formula & symmetry & system & functional & remark & d$_{min}$(Mo–O), q = +1 [Å] & Mo off-site displacement, q = +1 [Å] & d$_{min}$(Mo–O), q = 0 [Å] & Mo off-site displacement, q = 0 [Å] & d$_{min}$(Mo–O), q = -1 [Å] & Mo off-site displacement, q = -1 [Å] \\
\hline
orthorhombic perovskite ZrPbO$_3$ & Pbam & substitutional Mo on the Pb site, Wyckoff letter h, multiplicity 4, 8-fold coordinated by O, mean bond length 2.73 Å & HSE06 & this charge state isn't settled & 1.99 & 0.69 & 2.08 & 1.23 & 2.07 & 1.26 \\